1. bare GaN(10-10), Si atom (in C2H6ClSi; bonded to 2 C and Cl, and to N of the surface) of reacted SiMe3Cl (split into C2H6ClSi (on Ga and N) and CH3 (on Ga)), coverage 1.01 per nm²: r²SCAN on r²SCAN+rVV10 geometries (remark: other products may be lower) Bader charge on Si in the ground state 2.82 e, Si Bader charge (core-hole state, incl. hole charge) 2.08 e, extra electrons in the adsorbate's Bader volumes with the core hole relative to the ground state (overestimate of charge transfer) 0.43
2. alpha-quartz SiO₂, S_O center, in the q = +2 charge state: r2SCAN (remark: metastable, as the same atoms form a lower defect) q_Bader(Si) averaged over 2 atoms 2.0 Å from the defect center 3.12 e, q_Bader(O) for one atom 2.3 Å from the defect center -1.35 e, q_Bader(O) for one atom 2.5 Å from the defect center -1.58 e, q_Bader(O) for one atom 2.7 Å from the defect center -1.59 e, q_Bader(O) for one atom 2.8 Å from the defect center -1.59 e, q_Bader(O) averaged over 3 atoms 3.0 Å from the defect center -1.60 e